amorphous In-Ga-Zn oxide (In:Ga:Zn = 5:1:6), O atom (bonded to 1 In, 1 Ga and 1 Zn; to 1 In, 1 Ga and 2 Zn without the defect; 3.62 Å from the defect) at interstitial H (charge +1; as a hydroxyl; nearest metals Zn at 2.4 Å, Zn at 2.4 Å, In at 2.6 Å, Ga at 2.7 Å and In at 2.9 Å) by LAK on r²SCAN geometries (remark: such values missed their lab check; a learned potential made the glass; the sign means little, as η is near 1) -> quadrupole coupling C_Q of ¹⁷O 3.17 MHz
RhAl in Pm-3m, Ar trapped at a vacancy of Rh, Ar next to 8 Al and 6 Rh, including the vacancy's formation, Ar taken from Ar gas, removed Rh referred to the pure element by PBEsol on rescaled r²SCAN geometries (remark: not checked against measurements) -> solution energy (without zero-point energy) 8.34 eV, solution energy (with zero-point energy from r2SCAN) 8.38 eV
amorphous In-Ga-Zn-O (In:Ga:Zn = 1:2:1), Ga atom (bonded to 5 O at 1.85 to 2.10 Å), defect-free, quenched sample 7 by r²SCAN with semicore states (remark: such values missed their lab check; a learned potential made the glass) -> quadrupole coupling C_Q of ⁷¹Ga -12.3 MHz
(100)-oriented Si0.5Ge0.5 with a 2×1 surface whose dimer atoms each carry one H, etch step (*Ge)2(*SiH)Ge(OH) + H2O(g) + H2O(g) → (*Ge)(*SiH)Ge(OH)2 + *GeH + H2O(g) (H2O breaking the Ge-Ge back bond, with a second H2O as the proton's relay), 1.22 nm² cell by HSE06-D3(BJ)//r²SCAN+rVV10 (remark: not checked against measurements; one random arrangement of the alloy) -> co-adsorption energy of both molecules before reaction (negative if bound) -0.91 eV, reaction energy (from the separated reactants to the separated products) 0.50 eV, reaction energy (from the separated reactants to the adsorbed products, before desorption) 0.05 eV, desorption energy of the gaseous product 0.46 eV
vapor-phase conversion of HfHI3 and BH3 into HfH2I2 and BH2I by exchange of ligands by ωB97X-D3(BJ) -> reaction entropy at 298 K and 1 bar 27.1 J/(mol K), zero-point contribution to the reaction enthalpy -2.1 kJ/mol
a-Si3N4 with 4.3 NH2/nm² and 4.3 NH/nm², etch step (*N)Si(OH)3 + H2O(g) + H2O(g) → *NH + H2O(g) + Si(OH)4(g) (H2O breaking the last Si-N back bond, with a second H2O as the proton's relay; once the site has reacted with 2 H2O), at the Si that starts bonded to O at 1.63, O at 1.64, O at 1.64 and N at 1.71 Å, whose 1.71 Å bond breaks, 1.16 nm² cell by r²SCAN+rVV10 (remark: one patch of a glass that a learned potential made; one site of one small amorphous model; the surface is metastable, as it has a lower form) -> highest occupied level of the slab (before the step, relative to vacuum) -5.04 eV, lowest unoccupied level of the slab (before the step, relative to vacuum) -1.06 eV, change in the cell's outward dipole (at the transition state, from the surface before the step) -0.09 e Å, Hirshfeld charge of the reacting N atom (at the transition state) -0.26 e
amorphous InGaZnO4, Zn atom (with a share of the trapped electrons; neighbours O at 2.03, 2.04 and 2.07 Å; nearest metal In at 2.64 Å; 5.49 Å from the defect) at interstitial H (charge -1; as a hydroxyl; nearest metals Ga at 2.6 Å, Ga at 2.7 Å, In at 2.9 Å, Ga at 3.0 Å and Ga at 3.4 Å) by LAK ΔSCF on r²SCAN geometries (remark: not checked against measurements; a learned potential made the glass; metals trap two of the electrons, and in HSE06 such forms are almost never as stable as charge +1; includes a lasting rearrangement of the glass; without the cell's charged background, about 0.2 eV higher per unit of positive charge) -> core-level Zn 2p binding-energy shift (relative to its element's mean in the defect-free film) 0.35 eV
orthorhombic antimony selenide in No. 62, Sb-site Ta, on the 4c site with 5 Se neighbours at a mean 2.84 Å by DD-RSH-CAM (remark: this charge state isn't settled) -> distance from the Ta atom to its nearest neighbour, Se (charge +2) 2.34 Å, displacement of the Ta atom from the lattice site (charge +2) 0.63 Å, distance from the Ta atom to its nearest neighbour, Se (charge +1) 2.56 Å, displacement of the Ta atom from the lattice site (charge +1) 0.30 Å, distance from the Ta atom to its nearest neighbour, Se (charge -2) 2.35 Å, displacement of the Ta atom from the lattice site (charge -2) 0.69 Å
reaction Co(CH2CHCH2)(CO)3* → Co(CH2CHCH)(CO)3* + H* on Co/Si-terminated CoSi(100) precovered with 15.4 H per nm², 1.56 nm² cell by harmonic transition-state theory on optB88-vdW//rev-vdW-DF2 (remark: the same calculation in rev-vdW-DF2 missed its lab check on clean surfaces' barriers; an adsorbed state may be short-lived; may be too fast, as any rise to the separated fragments isn't counted) -> log10 of the forward rate constant in s⁻¹ (200 °C) 5.8, log10 of the forward rate constant in s⁻¹ (300 °C) 7.1, log10 of the forward rate constant in s⁻¹ (400 °C) 8.1
amorphous In-Zn oxide (In:Zn = 5:1), In atom (bonded to 5 O at 2.06 to 2.25 Å), defect-free, quenched sample 4 by LAK on r²SCAN geometries (remark: such values missed their lab check, which had only other elements; a learned potential made the glass) -> quadrupole coupling C_Q of ¹¹⁵In -233 MHz
reaction 2 NiCp2(g) + 3 Al(CH3)3(g) → Ni2Al3(s) + 69/14 CpH(g) + 61/14 CH4(g) by optB88-vdW//rev-vdW-DF2 (remark: this method missed its lab check, putting depositions too far uphill) -> electronic reaction energy -4.99 eV, reaction free energy with each gas at 1 bar (200 °C) -6.59 eV, reaction free energy with each gas at 1 bar (300 °C) -6.92 eV, reaction free energy with each gas at 1 bar (400 °C) -7.23 eV
amorphous Hf2Si2O5N2, reaction Hf-O + NH3 → Hf-NH2 + H-O of one molecule with one Hf-O bond, at one 2.02 Å bond picked for a low transition state, with the attacked Hf bonded to 6 O, and the leaving O to 2 Hf at an angle of 104° to the bond, with the molecule beside it, before it reacts by r²SCAN+rVV10 (remark: a learned potential made the glass; other bonds change too) -> distance from the attacked Hf to the leaving O 2.09 Å, distance from the attacked Hf to the molecule's N 3.23 Å, distance from the molecule's N to the transferred H 1.05 Å, distance from the leaving O to the transferred H 1.57 Å